Calculated properties

- Zr3RhPdAuZn3 [P-6]: DFT-r2SCAN imaginary part of the interband dielectric function at 0.5 eV 113, imaginary part of the interband dielectric function at 0.75 eV 43, imaginary part of the interband dielectric function at 1 eV 30, imaginary part of the interband dielectric function at 1.25 eV 22, imaginary part of the interband dielectric function at 1.5 eV 24, imaginary part of the interband dielectric function at 2 eV 26
- KZnAsSe3 [P2_1/m]: r²SCAN+rVV10 shifted to the HSE06 gap n(589 nm) at 4° from c 2.77, refractive index (589 nm, nearly ⊥ bc plane) 3.51, index of refraction for b-polarized light (589 nm) 4.03
- SmRu2 [Fd-3m]: DFT-r2SCAN real permittivity ε′ at 633 nm -23, dielectric loss factor ε″ at 633 nm wavelength 40
- C26H39Cl2N2O4Sc [C2]: r²SCAN+rVV10 pressure coefficient of the band gap dE_g/dP -58.9 meV/GPa, calculated band-gap deformation potential dE_g/d ln V 0.70 eV, calculated direct band gap deformation potential ∂Eg,dir/∂ln V 0.30 eV, modulus of hydrostatic compression 11.9 GPa
- Zr2Ru5GaB2 [P4/mbm]: DFT-r2SCAN resistivity–mean free path product along the worst axis 22.7 ×10⁻¹⁶ Ω m²
- Sr2Ir4InGe3 [P-4m2]: DFT-r2SCAN Ge 4s orbital occupancy per atom 1.5, Ge 4s-band center vs. EF (occupied states) -9.41 eV, Ge 4p orbital occupancy per atom 2.9, Ge 4p-band center vs. EF (occupied states) -3.99 eV
- V2RhIr3 [Cmmm]: DFT-r2SCAN plasma frequency ωp 4.47 eV, root-mean-square Fermi velocity 4.05 ×10⁵ m/s, λ × ρ0 11.1 ×10⁻¹⁶ Ω m², minimum plasma energy ħω_p 3.84 eV, maximum plasma frequency 5.01 eV, ρ × λ (best axis) 9.23 ×10⁻¹⁶ Ω m²
- C8H12O4 [P-1]: r²SCAN+rVV10 energy separation between the two highest valence bands 0.08 eV